wet-etch step in which H<sub>3</sub>PO<sub>4</sub> in water breaks the Al-As bond of the AlAs cluster model Al(OH)<sub>2</sub>(H<sub>2</sub>O)-AsH<sub>2</sub>, explicit solvation by 3 further H2O, 1 mol dm⁻³ etchant, mechanism in which the metal first coordinates the new ligand by ωB97M-V/C-PCM//B3LYP-D4 (remark: this method missed its lab check; in ωB97M-V/SMD it lies below a neighboring minimum, so is no barrier from that side; includes the metal's uptake of water; the metal may hold too few waters) → TS4 Gibbs energy ΔG referenced to the separate reactants at 25 °C (Al–As bond rupture) -67.8 kJ mol⁻¹
Ta<sub>4</sub>N<sub>3</sub> (#139), migration of the Rh interstitial, vacancy-ordered B1 superstructure by PBEsol on r²SCAN geometries (remark: not checked against measurements) → E<sub>m</sub> in the (001) plane 3.33 eV, upper bound on the barrier to 3D long-range migration, E<sub>m</sub> 4.40 eV, transition-state solution energy of Rh, highest saddle, vs. elemental bulk Rh 7.87 eV
clean monoclinic ZrO<sub>2</sub>(001) surface, surface O atom (bonded to H and 2 Zr; 0.2 Å below the adsorbate-free surface's top heavy atom) beside reacted EtSH (split into C2H5S (on Zr) and H (on O)), surface concentration Γ = 0.93 nm⁻² by r²SCAN ΔSCF on r²SCAN+rVV10 geometries (remark: its lab check passed, but had no case like this; the surface is metastable, as it has a lower form; other products may be lower) → O 1s core-level binding energy (CLBE, from the surface's pre-adsorption vacuum level, aligned to one measured peak) 536.94 eV, oxygen 1s core-electron binding energy shift (ΔCEBE) from the same level in the substrate 1.26 eV, initial-state part of BE(O 1s) − BE(substrate O 1s) 0.38 eV, relaxation contribution to the O 1s chemical shift with respect to the substrate peak 0.88 eV
reaction Ru(dmpd)2(g) + 11 O2(g) → Ru(s) + 8 CO2(g) + 6 CO(g) + 11 H2(g), dmpd: 2,4-dimethylpentadienyl by optB88-vdW//rev-vdW-DF2 (remark: this method missed its lab check, putting depositions too far uphill) → reaction energy (electronic) -35.65 eV, thermodynamic driving force as ΔG of reaction at 200 °C, each gas at 1 bar -45.90 eV, thermodynamic driving force as ΔG of reaction at 300 °C, each gas at 1 bar -47.60 eV, thermodynamic driving force as ΔG of reaction at 400 °C, each gas at 1 bar -49.33 eV
Mo<sub>2</sub>C (#60), Be in solid solution, rich limits from the elemental reference phases or the onset of spontaneous vacancy formation, neglecting secondary compound phases by r2SCAN (remark: not checked against measurements) → Mo-rich equilibrium activation enthalpy of interstitial diffusion, with its most stable site as the zero of energy 2.47 eV, C-rich equilibrium activation enthalpy of interstitial diffusion, with its most stable site as the zero of energy 2.73 eV
bare (10-10) facet of hexagonal wurtzite ZnO, surface O atom (bonded to H and 3 Zn; level with the adsorbate-free surface's top heavy atom) beside reacted HCl (split into Cl (on Zn) and H (on O)), surface concentration Γ = 0.75 nm⁻² by r²SCAN ΔSCF on r²SCAN+rVV10 geometries (remark: its lab check passed, but had no case like this; other products may be lower) → O 1s core-level binding energy (CLBE, from the surface's pre-adsorption vacuum level, aligned to one measured peak) 537.58 eV, oxygen 1s core-electron binding energy shift (ΔCEBE) from the same level in the substrate 2.12 eV, initial-state part of BE(O 1s) − BE(substrate O 1s) 1.03 eV, relaxation contribution to the O 1s chemical shift with respect to the substrate peak 1.09 eV
4H-SiC (#186), vacancy–Ti defect pair (V<sub>C</sub>–Ti<sub>Si</sub>), 4H polytype, charge -2, on the C site with 4 Si at 1.88 to 1.90 Å and the Si site with 4 C at 1.88 to 1.89 Å, atom: C with 3 Si at 1.85 to 1.86 Å and 1 Ti at 2.19 Å, 2.2 Å from the defect by PBEsol ΔSCF on r²SCAN geometries (remark: such values missed their lab check) → C 1s binding energy shift with respect to the corresponding site in the pristine bulk -1.30 eV, ΔE<sub>B</sub>(C 1s) relative to the perfect-crystal C site average -1.27 eV
gaseous Co(SiCl3), name: (trichlorosilyl)cobalt by binary-encounter-Bethe (BEB) theory on G0W0 levels//ωB97X-D3(BJ) (remark: not checked against measurements) → 70 eV total electron ionisation (EI) cross-section 18.3 Å², 100 eV total electron ionisation (EI) cross-section 17.7 Å², 200 eV total electron ionisation (EI) cross-section 14.1 Å², 500 eV total electron ionisation (EI) cross-section 8.50 Å², 1000 eV total electron ionisation (EI) cross-section 5.24 Å²
HfO2 (Pca21), Al on Hf's site, net spin 1 μB at charge 0 and 0 μB at charge -1 by DD-r²SCAN (remark: the same atoms are lower as another defect; the carrier changes its orbital on the way; from an extrapolated curve; such barriers missed their lab check, and real ones can be far lower) → classical hole-capture energy barrier from the crossing of the configuration-coordinate curves, initial charge -1 0.00 eV
amorphous In-Ga oxide (In:Ga = 2:1), O atom (bonded to 4 In at 2.13 to 2.25 Å), defect-free, quenched sample 5 by r2SCAN (remark: such values missed their lab check; a learned potential made the glass) → ¹⁷O QCC (C_Q) -1.80 MHz, EFG tensor asymmetry 0.43
bixbyite In<sub>2</sub>O<sub>3</sub>, vacancy–Sn defect pair (V<sub>O</sub>–Sn<sub>In</sub>), In site type: 6 × O at mean 2.19 Å, spin polarization 0 μB at q = +3 and 1 μB at q = +2 by r2SCAN (remark: one charge is never the lowest (negative U); the pair isn't bound at some charges; the host also self-traps holes; such energies were too low in their lab check) → E<sub>em</sub> for hole capture at q = +2 (vertical, if radiative) 0.88 eV
Cl/Si(111), coverage 2.6 Cl nm⁻², adsorbed on the clean 2×2 adatom/rest-atom reconstruction, removal of one surface atom as SiCl(g), 1.53 nm² supercell by HSE06//r²SCAN+rVV10 (remark: not checked against measurements; a rebuilt layer, which a real surface needn't reach; an upper bound) → energy required for removal at the least strongly held site found, any ligands being taken from the surface 4.53 eV
HCOOH on fluorinated bixbyite Y<sub>2</sub>O<sub>3</sub>(111) (3.1 bridging F/nm²), molecular adsorption, coverage 0.52 nm⁻² by RPBE-D3//r²SCAN+rVV10 (remark: not checked against measurements; at best metastable, as a reacted form is lower in r2SCAN+rVV10) → energy of adsorption, negative when adsorption is favorable -0.76 eV
bare Pt(111), O atom (bonded to H, and to 2 Pt of the surface) of intact adsorbed OH, coverage 0.94 per nm² by RPBE ΔSCF on r²SCAN+rVV10 geometries → O 1s BE (vs. E<sub>F</sub>, one-point calibration to experiment) 530.49 eV
NbB<sub>2</sub> (#191), migration of the Os interstitial by RPBE on r²SCAN geometries (remark: not checked against measurements) → E<sub>m</sub> in the (001) plane 3.77 eV, upper bound on the barrier to 3D long-range migration, E<sub>m</sub> 4.11 eV, transition-state solution energy of Os, highest saddle, vs. elemental bulk Os 10.97 eV, E<sub>int</sub> − E<sub>min</sub>, with E<sub>int</sub> for the true interstitial and E<sub>min</sub> for the lowest-energy form, on a host site 3.12 eV, interstitial migration energy E<sub>m</sub> along a path that never takes a substitutional site 0.65 eV
gas-phase dissociative ionization e⁻ + SiF2(OtBu) → SiF(OtBu) + F⁺ + 2 e⁻ by CCSD(T)//ωB97X-D3(BJ) (remark: not checked against measurements) → thermochemical onset at 0 K 21.84 eV
amorphous In-Ga-O with In:Ga = 1:2, Ga atom (bonded to 4 O; 3.59 Å from the defect) at interstitial H (charge -1; as H on metal; nearest metals In at 1.7 Å, In at 2.3 Å, Ga at 3.0 Å, In at 3.1 Å and Ga at 3.1 Å) by HSE06 on r²SCAN geometries (remark: such values missed their lab check; a learned potential made the glass; usually not the lowest form at this charge) → ⁷¹Ga C_Q 16.0 MHz
rock-salt MgO with 4 Be for Mg in 16 formula units, one quasi-random cell, (001) film clamped to the lattice of VN, space group P1, pseudocubic axes a ≤ b by r²SCAN+rVV10 (remark: not checked against measurements; the film keeps a shear from its dopants' order; includes local shifts around the defects) → formal-charge ionic polarization 50.8 μC/cm2
elementary step Al(CH₃)₂* + RuCl₂(CO)₃* → Al(CH₃)₂Cl* + RuCl(CO)₃* on Al/Ru-terminated RuAl(110) by optB88-vdW//rev-vdW-DF2 (remark: this method puts whole depositions too far uphill) → Δ<sub>r</sub>E for separately adsorbed species -0.67 eV
atomic Cl adsorbed on Ni/Si-terminated NiSi(111) precovered with 7.8 Ni per nm², 1.16 nm² cell by r²SCAN+rVV10//rev-vdW-DF2 (remark: the same calculation in rev-vdW-DF2 missed its lab check on clean surfaces) → E<sub>ad</sub> (negative = bound) -4.13 eV, E<sub>ads</sub> − E<sub>ads</sub>(clean surface), positive if weaker -0.15 eV
Ni(CH<sub>2</sub>CHCH<sub>2</sub>)<sub>2</sub>* → Ni(CH<sub>2</sub>CHCH<sub>2</sub>)(CH<sub>2</sub>CHCH)* + H* on Al/Ni-terminated NiAl(110) with 2.1 preadsorbed CH<sub>2</sub>CHCH<sub>2</sub> per nm², supercell area of 0.94 nm² by rev-vdW-DF2 (remark: this method missed its lab check on clean surfaces' barriers) → E<sub>a</sub> from the adsorbed reactant 0.74 eV
a-InGaZnO (In:Ga:Zn = 1:1:2), O atom (bonded to 2 In and 2 Zn; 2.04 Å from the defect) at an O vacancy with one H 4.3 Å away (charge -1; as H on metal; the missing O was bonded to 2 In and 2 Zn; the metals nearest to the vacant site are In at 1.7 Å, Zn at 1.9 Å, Zn at 2.0 Å, Zn at 2.6 Å and Zn at 3.3 Å) by r2SCAN (remark: such values missed their lab check; a learned potential made the glass; it may ionize in a larger cell; metals trap two of the electrons, and in HSE06 such forms are almost never as stable as charge +1; includes a lasting rearrangement of the glass) → ¹⁷O QCC (C_Q) 1.75 MHz, EFG tensor asymmetry 0.47
α-cristobalite SiO2(101) with 4.9 single silanols per nm², reaction O-H* + SiMe2Cl2 → O-SiMe2Cl* + HCl (first ligand exchange), 1.63 nm² cell by transition-state theory on HSE06-D3(BJ)//r²SCAN+rVV10 (remark: r2SCAN+rVV10 missed its lab check on barriers) → log10 of the pseudo-first-order rate constant (s⁻¹) for reaction of a free site with the gas at 1 Torr and 100 °C -5.1, log10 of the pseudo-first-order rate constant (s⁻¹) for reaction of a free site with the gas at 1 Torr and 200 °C -4.0, log10 of the pseudo-first-order rate constant (s⁻¹) for reaction of a free site with the gas at 1 Torr and 300 °C -3.2, log10 of the pseudo-first-order rate constant (s⁻¹) for reaction of a free site with the gas at 1 Torr and 400 °C -2.7, log10 of the first-order rate constant in s⁻¹ for barrier crossing from the adsorbed state at 100 °C -0.7, log10 of the first-order rate constant in s⁻¹ for barrier crossing from the adsorbed state at 200 °C 2.0
bare TiN(100), surface N atom (bonded to 5 Ti, and to C of the adsorbate; 0.1 Å below the adsorbate-free surface's top heavy atom) beside intact adsorbed CF, coverage 0.86 per nm² by PBEsol ΔSCF on r²SCAN+rVV10 geometries (remark: its lab check passed, but had no case like this; at best metastable, as a reacted form is lower) → N 1s BE (vs. E<sub>F</sub>, one-point calibration to experiment) 398.18 eV, nitrogen 1s core-electron binding energy shift (ΔCEBE) from the same level in the substrate 0.75 eV
Si–Ge bond-breaking reaction in the etching of SiGe by aqueous HF<sub>2</sub>⁻ with NH<sub>4</sub>⁺, modeled by the SiH(GeH<sub>3</sub>)(OH)-GeH<sub>3</sub> cluster, 1 M pre-complexed etchant, +3 explicit H2O, associative route by PBE0-D3(BJ)/SMD//B3LYP-D4 (remark: this method missed its lab check; ωB97M-V's barriers for Ge and SiGe are far above those from measured etch rates) → Gibbs free energy of activation ΔG‡ at 25 °C for the greatest climb from the reactants or any previously reached minimum 59.2 kJ mol⁻¹, log10 of the pseudo-first-order Eyring rate constant per bond in s⁻¹ at 25 °C and 1 mol/L preassociated etchant 2.4
ZrHfO<sub>4</sub> (#7), vacancy–W defect pair (V<sub>Zr</sub>–W<sub>Hf</sub>), polar o-phase, (001) planes stacked Hf/Zr/Hf/Zr, q = -1, spin state S = 1/2, local symmetry ~C1 by r²SCAN on HSE06 geometries (remark: this charge is never the stable one) → total spin population on the Hf atoms 0.00 electrons, total spin population on the O atoms 1.02 electrons, total spin population on the W atoms 0.00 electrons, total spin population on the Zr atoms -0.02 electrons
(OH + H)/Si<sub>0.5</sub>Ge<sub>0.5</sub>(100) (Si–OH and Ge–H on each dimer, alternate sides of the row), C atom (in C11H24N3Zr; bonded to H, 2 C and Zr; one of 5 alike) of reacted ZrCp(NMe2)3 (turned into C11H24N3Zr (with H from the slab, on O)), surface concentration Γ = 0.82 nm⁻² by r²SCAN+rVV10 (remark: one random arrangement of the alloy; other products may be lower) → bonded C–H distance 1.08 angstrom, C–C bond length 1.41 angstrom, bonded C–Zr distance 2.56 angstrom, perpendicular height above the outermost heavy atom of the adsorbate-free substrate 3.8 angstrom
perovskite CaTiO3 with 4 Sr for Ca and 4 Hf for Ti in 8 formula units, one quasi-random cell, stress-free, space group P1 by HSE06 on r²SCAN+rVV10 geometries (remark: not checked against measurements) → computed bandgap energy 4.3 eV
nickel at a Σ = 17 (410)[001] symmetrical tilt boundary in an fcc copper bicrystal, solute swapped for a Cu atom 1.5 Å from the plane of the boundary, one per 0.79 nm² of boundary area by r2SCAN (remark: this method missed its lab check) → E<sub>seg</sub> relative to a substitutional site in bulk Cu (negative if bound) 0.04 eV
h-BN (P63/mmc), Al on B's site next to B on N's site, at the measured lattice, charge +3, spin 1/2, about Cs symmetry, nucleus: B with 3 N at 1.43 to 1.55 Å, 2.47 Å from the atom with the most spin by r²SCAN on HSE06 geometries → nuclear quadrupole coupling constant of ¹¹B 3.60 MHz, Voronoi spin population of the atom 0.024 electrons
diamond(100)-(2×1), with one H on each dimer atom, after replacing 1.0 H per nm² by Br, 1.01 nm² supercell by r²SCAN+rVV10 (remark: this method missed its lab check on level shifts) → surface-modification-induced change in vacuum level relative to the electrostatic potential at the slab center 0.47 eV
reaction Rh(EtCp)(cod)* → Rh(cyclo[CH2CH2CHCHCH2CHCHCH])(EtCp)* + H* on Rh(111) precovered with 1.3 (EtCp) per nm², 1.57 nm² cell, cod: 1,5-cyclooctadiene by rev-vdW-DF2 (remark: this method missed its lab check on clean surfaces' barriers; any barrier to entering the layer is left out) → transition-state energy relative to the gas-phase reactant -0.74 eV